Calculated properties

At the rev-vdW-DF2 level, the band of the symmetric Si-C stretch of CH3 bonded to Si (one mode per cell) at the reacting site before the step O-H* + O-SiMe2(NMe2)* → (O)2SiMe2* + HNMe2 (earlier: SiMe2(NMe2)2 binds at O-H and loses NMe2 as HNMe2) on amorphous SiO2 with 4.1 OH per nm² (1.5 nm² cell) (remark: not checked against measurements; one small patch, and a learned potential made the glass; less sure, as it couples to atoms that were held) shows an out-of-plane IR intensity per cell of 5.2 km/mol.